Computed values

When Ti2HfCN2 (Imm2) is calculated with PET-MAD-S 1.6 (machine-learned potential) (remark: without LO-TO splitting), the top optical phonon is 642 cm⁻¹.
When an iodine dopant on a selenium site in trigonal SSeZr (P3m1) (sublattice concentration 1/9) is calculated with PBE+D3(BJ), the lattice constant a is 3.685 Å, the lattice constant c is 5.979 Å, the mean distance from the doped site to its 3 nearest neighbours is 2.965 Å and the change in volume per atom is 1.506 %.